Task: estimate the vdW-DF-cx result for orthorhombic Au$_2$Ag$_3$In$_3$ [Pmm2] (uniaxial [100] strain of -1.5%).
Answer: calculated bandgap 0.0 eV

Q: What does rev-vdW-DF2 give for SnSb2S2Te2 [R3m] (+2.4% biaxial strain in the (0001) plane)?
A: The average volume per atom is 29 A^3/atom.

Task: estimate the AM05 result for NbWCo4 [F-43m].
Answer: density of states N(E) averaged over approximately E$_F$ ± 0.2 eV 1.703 states/eV per atom, spin polarization near the Fermi level -4.59 % and largest single-site spin moment (m$_{max}$) 0.114 Bohr magnetons

Task: estimate the PBE+D3(BJ) result for cubic tin disulfide [Pa-3].
Answer: average volume per atom 21 A^3/atom

Task: estimate the GGA-PBEsol result for a sheet of TaHfSe2S2 (remark: doubtful).
Answer: E$_{vac}$ − E$_F$ 4.9 eV

Task: estimate the PET-OMAD-S (machine-learned potential) result for tetragonal CaPd$_2$Si$_2$ [I4/mmm] (at the lattice parameters of YPd$_2$Si$_2$).
Answer: min. optical phonon freq. at Γ (imag. as negative) 123.4 cm^-1

Task: estimate the LDA result for a 2D form of HfVSSe$_3$.
Answer: E$_{vac}$ − E$_F$ 5.7 eV

Task: estimate the GGA-PBE result for HfTiZr2O8 [P-42m] (+3% uniaxial strain along [001]).
Answer: average volume per atom 11 A^3/atom

Q: What does GGA-PBE give for hexagonal HfMoN$_2$ [P-6m2] (+1.6% biaxial strain parallel to (10-10), zero out-of-plane strain)?
A: The calculated bandgap is 0.0 eV.

Q: What does TASK give for trigonal CaMg$_2$Sb$_2$ [P-3m1] (uniaxial [11-20] strain of +1%)?
A: The calculated bandgap is 1.9 eV.

Q: What does GGA-PBEsol give for monoclinic VTi$_2$NiSi$_4$ [Pm] (remark: doubtful: the average over energy may be far from the value at the Fermi level itself, and can even change the other way)?
A: The density of states N(E) averaged over approximately E$_F$ ± 0.2 eV is 0.544 states/eV per atom.

Task: estimate the LDA result for Mn6AlGaC2 [Fm-3m] (no spin).
Answer: density of states N(E) averaged over approximately E$_F$ ± 0.2 eV 1.821 states/eV per atom

Task: estimate the PET-OMat-S (machine-learned potential) result for triclinic Ga$_3$Al$_3$AsP$_5$ [P1].
Answer: formation enthalpy -0.5 eV per atom

Task: estimate the GGA-PBEsol result for Ca2TiCoO6 [P4/mmm] (remark: doubtful).
Answer: largest single-site spin moment (m$_{max}$) 1.131 Bohr magnetons

Task: estimate the LDA result for Sc3B5N8 [Pmm2].
Answer: calculated bandgap 0.2 eV

Q: What does LDA give for cubic iron monoaluminide [Pm-3m] (+2.4% equibiaxial strain in (001)) (remark: without LO-TO splitting)?
A: The top zone-centre optical mode is 356 cm^-1.